## AlN, defect pair of the Al vacancy and Zr at the Al position, ground-state structure at each charge state q
DD-r2SCAN results
remark: not checked against measurements
minimum eigenvalue of the elastic dipole tensor P(q = -2), electron chemical potential at the VBM (positive for a defect that expands the host): -11.0 eV
second-largest principal value of the elastic dipole tensor Pij at q = -2 with the Fermi level at the valence band edge (positive sign for expansion): 29.4 eV
maximum eigenvalue of the elastic dipole tensor Pij for q = -2 and EF = E_VBM (positive = expansive): 32.2 eV

## Cu, defect pair of the vacancy and a substitutional Ru dopant, ground-state configuration along the migration path
RPBE results
remark: a rival form or path lies close; the same calculation in PBEsol missed its lab check
lowest principal value of the force dipole tensor (positive when it dilates the crystal): -1.2 eV
P2, elastic dipole tensor eigenvalue with P1 ≤ P2 ≤ P3 (positive for expansion): -1.2 eV
P1 (elastic dipole principal values ordered P1 ≥ P2 ≥ P3, positive for dilatation of the crystal): -1.1 eV

## c-BN, defect pair of the N vacancy and C at the N position, ground-state structure at each charge state q
HSE06 hybrid DFT results
remark: not checked against measurements
minimum eigenvalue of the elastic dipole tensor P(q = +2), electron chemical potential at the VBM (positive for a defect that expands the host): 10.6 eV
second-largest principal value of the elastic dipole tensor Pij at q = +2 with the Fermi level at the valence band edge (positive sign for expansion): 16.1 eV
maximum eigenvalue of the elastic dipole tensor Pij for q = +2 and EF = E_VBM (positive = expansive): 19.3 eV

## hcp Ru (P63/mmc), Sn on Ru's site
RPBE results
remark: the same calculation in PBEsol missed its lab check
lowest principal value of the force dipole tensor (positive when it dilates the crystal): 10.2 eV
P2, elastic dipole tensor eigenvalue with P1 ≤ P2 ≤ P3 (positive for expansion): 10.2 eV
P1 (elastic dipole principal values ordered P1 ≥ P2 ≥ P3, positive for dilatation of the crystal): 15.2 eV